Computed values

When C(O) in monoclinic zirconia (space group P21/c, #14) (charge +2, spin 1, on the O site with 3 Zr at a mean 2.09 Å, about C1 symmetry, nucleus: Zr with 6 O at 2.03 to 2.19 Å and 1 C at 2.40 Å, 2.4 Å from the atom with the most spin) is calculated with hybrid DFT (HSE06) (remark: this charge is never the stable one; the ground state is unsure; the isotropic part lacks core polarization), the axial hyperfine parameter b of ⁹¹Zr (defined by A∥ = a + 2b) is -5.47 MHz.